DFT results

According to r2SCAN+U, MoFeO5 (space group P-1) has a magnetic moment of 0.14 μB/atom.
According to HSE06+D3, Hf2PTe2 (space group R-3m) has a magnetic moment of 0.00 μB/atom.
According to r2SCAN+U, Ni2MgLi2O5 (space group Cm) (remark: the magnetic order is undecided) has a magnetic moment of 0.20 μB/atom.
At the DFT (r2SCAN) level, Ru2Er7Po2 (space group Imm2) (remark: 4f moments left out; the magnetic order is undecided) shows a magnetic moment of 0.14 μB/atom.
According to DFT (r2SCAN), TlHgBa4LiF (space group P4/nmm) has a magnetic moment of 0.04 μB/atom.
At the DFT-PBE level, LiRbF2 (space group Fd-3m) shows a magnetic moment of 0.00 μB/atom.
At the DFT (r2SCAN) level, BiCs2OF3 (space group Pmc21) shows a magnetic moment of 0.00 μB/atom.
At the r2SCAN+U+rVV10 level, MnLiI3 (space group R3c) shows a magnetic moment of 0.00 μB/atom.
According to r2SCAN+rVV10, Sn2BiS2Br3 (space group Cmc21) has a magnetic moment of 0.00 μB/atom.
At the DFT (r2SCAN) level, Pt2ScSi2 (space group Pbcm) shows a magnetic moment of 0.00 μB/atom.
At the r2SCAN+rVV10 level, HfGe (space group Fm-3m) shows a magnetic moment of 0.00 μB/atom.
According to DFT-PBE, Bi2Ge2S5 (space group P-3m1) has a magnetic moment of 0.00 μB/atom.